* L12 VCo3: r²SCAN pressure coefficient of the highest-frequency mode 3.3 cm-1/GPa, Grüneisen parameter γi of the highest-wavenumber mode 2.88, lowest mode Grüneisen parameter γi, excluding modes below 50 cm-1 2.01, B 222 GPa
* Ba4Ir2O9 (space group P-3m1): r²SCAN pressure coefficient of the highest-frequency mode 8.3 cm-1/GPa, Grüneisen parameter γi of the highest-wavenumber mode 0.98, lowest mode Grüneisen parameter γi, excluding modes below 50 cm-1 -3.5, B 89 GPa
* MgZnO2 (space group P3m1): r²SCAN pressure coefficient of the highest-frequency mode 7.0 cm-1/GPa, Grüneisen parameter γi of the highest-wavenumber mode 1.76, lowest mode Grüneisen parameter γi, excluding modes below 50 cm-1 -0.5, B 136 GPa
* dicalcium aluminate (space group Ima2): r²SCAN pressure coefficient of the highest-frequency mode 6.0 cm-1/GPa, Grüneisen parameter γi of the highest-wavenumber mode 1.13, lowest mode Grüneisen parameter γi, excluding modes below 50 cm-1 0.46, B 155 GPa